Computed values

Ba₂TiMnSe₆ in P3̄m1, +0.75% biaxial strain in the (0001) plane | LDA (remark: not the ground state) | near-Fermi-level density of states (DOS, window half-width ≈ 0.2 eV) 0.342 states/eV per atom | near-EF spin polarization -4.00 % | highest spin moment of any atom 2.680 μB
wurtzite MgSe | r²SCAN | unit-cell parameter a 4.216 angstrom | length of lattice vector c 6.805 angstrom | density 3.274 g/cm³ | average nearest-neighbor distance ⟨dNN⟩ 2.570 angstrom | minimum first-shell coordination distance d_min of Mg 2.570 angstrom | longest Mg–neighbour distance in the first coordination sphere 2.577 angstrom [measured: a = 4.145, c = 6.723 Å (hexagonal); MgSe (rock salt, Fm-3m): density 4.21 g/cm³]
MgCdSn₂As₄ in I4̄ | HSE06 | theoretical VBM–CBM gap 0.78 eV
Nb₄Co₃Ir in I4/mmm | r²SCAN+SOC | cell volume per atom 14.5 Å³/atom